Simulation summary

TASK run on SrYLuF₈ [C2] finished: calculated energy gap = 9.31 eV
HSE06 run on (100) Pt₂Pd₂Sn surface [C2/m], d_slab = 9.4 Å finished: calculated energy gap = 0.00 eV
HSE06 run on Ti4Pt5Zn [P4/mmm], (101) surface, 11.1 Å film finished: calculated energy gap = 0.00 eV
r2SCAN0 run on Zr₃Ni₄As₂Sb₂ [I4̄2m] finished: calculated energy gap = 1.39 eV
HSE06 run on Nb2Te3 [C2/m], (100) surface, 18.6 Å film finished: calculated energy gap = 0.00 eV
optB88-vdW run on (101̄1) Mo₂Ru₅ surface [R3̄m], d_slab = 9.3 Å finished: calculated energy gap = 0.00 eV
r2SCAN+SOC run on (001) TaAl₆ surface [I4/mmm], d_slab = 14.3 Å finished: calculated energy gap = 0.00 eV
PBEsol+DMFT run on (100) MoCo₂Ni surface [I4̄m2], d_slab = 3.5 Å finished: calculated energy gap = 0.00 eV
r2SCAN+SOC run on Pt₈Sn [I4/mmm] finished: calculated energy gap = 0.00 eV
SCAN+rVV10 run on LaYBiTe [R3m] finished: calculated energy gap = 0.00 eV
HSE06 run on (001) In₂HfO₅ surface [Cmcm], d_slab = 10.7 Å finished: calculated energy gap = 3.57 eV
PBEsol+DMFT run on Ni₈Zr₅Ti₃ [I4/mmm] finished: calculated energy gap = 0.00 eV
GLLB-SC run on BaSeS [Cmcm], two-dimensional structure, thickness of 3 layers finished: calculated energy gap = 2.38 eV
HSE06 run on SrRh₂Sn₂ [P4/nmm] finished: calculated energy gap = 0.00 eV
HSE06 run on LiTlZnSe₂ [C2/m] finished: calculated energy gap = 2.18 eV
HSE12s run on (001) Ru₆Al₅P surface [Immm], d_slab = 6.3 Å finished: calculated energy gap = 0.00 eV
HSE06 run on (111) ZrCd₃ surface [Pm3̄m], d_slab = 7.5 Å finished: calculated energy gap = 0.00 eV
HSE06 run on Mg2TaN3, (100) film, about 10 Å thick ({11-20} on the underlying hexagonal axes), with Zn for the outermost Mg finished: calculated energy gap = 3.59 eV
MS2 run on Sr₃TiAl₂O₉ [P3̄m1] finished: calculated energy gap = 0.00 eV
HSE12s+SOC run on LaIr₄Ge₆, slab cut parallel to the (001) plane, approximately 9 Å thick, indexed in the ordered unit cell, with Si on the outermost Ge sites finished: calculated energy gap = 0.00 eV
HISS run on (100) VOF surface [P4₁2₁2], d_slab = 9.2 Å finished: calculated energy gap = 3.73 eV
HSE06 run on PtSbAs [P213], (001) surface, 6.2 Å film finished: calculated energy gap = 0.63 eV
GGA-PBEsol run on (100) Nb₆VPd surface [I4/mmm], d_slab = 11.4 Å finished: calculated energy gap = 0.00 eV
GGA-PBEsol run on MnFe₂Pt₄Ni₄ [Immm] finished: calculated energy gap = 0.00 eV